First-principles data

crystal  space group  system  theory  remark  result
O vacancy near the SiO2/polar-GaN interfaces  -  0.7 Å into the amorphous SiO2 from interface 1, the Ga face, (0001), of GaN against SiO2, total charge +2, reaction: H in the O vacancy + H on a nearby anion → the vacancy + H2  r²SCAN  one path at one site in one model; the reactants have a lower arrangement; only H's modes are counted; not checked against measurements  ZPE correction to Ea,fwd with ordinary hydrogen (protium) -0.153 eV; zero-point energy contribution to the forward reaction barrier for deuterium -0.108 eV; ΔE_ZPE,rev (H) 0.028 eV; ZPE correction to the reverse activation energy (D) 0.020 eV; ΔE_ZPE (reaction, H) -0.181 eV; zero-point energy correction to the reaction energy, with deuterium -0.128 eV
2L WSe2 (R-type, AbA BcB → AbA CaC sliding)  -  P⊥ = 1 GPa, sites bottom → top, anions uppercase  HSE06-D3(BJ) on r²SCAN+rVV10 geometries  not checked against measurements  Δ(V_vac,top − V_vac,bottom) 117.4 mV; switchable 2D polarization (half the absolute change in out-of-plane dipole moment per unit area) 0.520 pC/m
bare Ru(0001)  -  reaction RuCpEt(CO)2 → C9H9O2Ru* + H* (by C-H scission; RuCpEt(CO)2 = dicarbonyl(cyclopentadienyl)(ethyl)ruthenium) at a full inhibitor layer of bis(dimethylamino)dimethylsilane (bound by SiMe2(NMe2)2 → SiC6H17N2* + ½ H2; 1.9 per nm²), 1.57 nm² cell  r²SCAN+rVV10  not checked against measurements; an unconfirmed saddle; the inhibitors move aside, over an unknown barrier  ETS relative to the separated reactants 0.31 eV; ΔE‡ (from the adsorbed state) 0.96 eV; increase in TS energy caused by the inhibitor, relative to the uninhibited surface, each at its best site 3.35 eV
a-InGaZnO (In:Ga:Zn = 1:3:6)  -  O atom (bonded to 2 Ga and 1 Zn; 3.11 Å from the defect) at interstitial H (charge -1; as a hydroxyl; nearest metals Zn at 2.5 Å, Zn at 2.6 Å, In at 2.7 Å, Ga at 3.0 Å and Zn at 3.0 Å)  LAK on r²SCAN geometries  such values missed their lab check; a learned potential made the glass; it may ionize in a larger cell; metals trap two of the electrons, and in HSE06 such forms are almost never as stable as charge +1; includes a lasting rearrangement of the glass  ¹⁷O quadrupole coupling C_Q (eQV_zz/h) 5.22 MHz
α-cristobalite SiO2(101) surface with 4.9 single silanol groups per nm²  -  C atom (in a molecule with no bond to the surface; bonded to H, N and C; one of 2 alike) of intact adsorbed pyridine, adsorbed at an areal density of 0.61/nm²  r²SCAN ΔSCF on r²SCAN+rVV10 geometries  its lab check passed, but had no case like this  C 1s binding energy (referenced to the vacuum level of the adsorbate-free surface, calibrated to one measured line) 291.45 eV
Rh(110) with one Rh atom 1.2 Å below the surface replaced by Si  -  -  rev-vdW-DF2  -  signed vertical distance of Si above the clean slab's top atoms -1.20 Å; off-site displacement of Si 0.00 Å; distance between Si and the closest Rh atom 2.50 Å; QTAIM charge of Si 0.81 e; Δr_max (host atoms) 0.13 Å
bare a-InGaZnO4  -  C atom (bonded to H, O and 2 C) of intact adsorbed AlMe2(OiPr), adsorbed at an areal density of 0.86/nm²  PBEsol ΔSCF on r²SCAN+rVV10 geometries  not checked against measurements; one small patch, and a learned potential made the glass  ΔBE(C 1s) vs. C bonded to H, O and 2 C in AlMe2(OiPr)(g) 0.03 eV
unsupported 6-cation-layer ZrO2 (001) slab cleaved from the tetragonal P42/nmc phase  -  indexed with a = 3.6 Å, b = 3.6 Å, c = 5.2 Å, coverage of 2 HF per 26 Å² on each surface  PBEsol on r²SCAN+rVV10 geometries  not checked against measurements; it may have no barrier to the lower form; only metastable  E_surf (mean of both faces, relative to the crystal and free HF at 0 K) -0.54 J m⁻²; formation energy relative to monoclinic P21/c bulk and gas-phase HF at 0 K -65.0 meV per cation; E_ads per HF on the clean slab (negative if exothermic) -1.523 eV
gas-phase dissociation GeHMeCl2⁺ → GeMeCl2 + H⁺  -  -  ωB97M-V//ωB97X-D3(BJ)  not checked against measurements  0 K dissociation energy 6.28 eV
AlN  P6_3mc  ordered Mg-for-Al substitution (1 per 8 Al sites), wurtzite, charge-neutral Al7MgN8 supercell, space group P3m1, uniaxial tension along [0001], other stress components relaxed  r²SCAN  -  interatomic distance of the most elongated Al-N neighbor pair at 0% strain in tension 1.915 Å; interatomic distance of the most elongated Al-N neighbor pair at 1% strain in tension 1.926 Å; interatomic distance of the most elongated Al-N neighbor pair at 2.5% strain in tension 1.944 Å; interatomic distance of the most elongated Al-N neighbor pair at 5% strain in tension 1.980 Å; interatomic distance of the most elongated Al-N neighbor pair at 7.5% strain in tension 2.028 Å; interatomic distance of the most elongated Al-N neighbor pair at 10% strain in tension 2.091 Å
dissociation step *Mo(CO)3 → *Mo(CO)2 + *CO on the (110) facet of Mo  -  -  optB88-vdW//rev-vdW-DF2  this method puts whole depositions too far uphill  surface reaction energy ΔE, each adsorbate in its own cell 0.32 eV
Si(OSiH3)(OH)2–OSiH3 + H3O⁺(aq) (Si–O acid hydrolysis, SiO2 cluster model)  -  1 M etchant, 3 more waters treated explicitly, associative channel  ωB97M-V/C-PCM//B3LYP-D4  this method missed its lab check; probably too high, as the hydronium must stay beside the bond  Gibbs energy of activation at 25 °C taken as the largest increase from the reactants or any preceding minimum 90.9 kJ/mol; log10 of the pseudo-first-order Eyring rate constant per bond in s⁻¹ at 25 °C and 1 mol/L etchant -3.1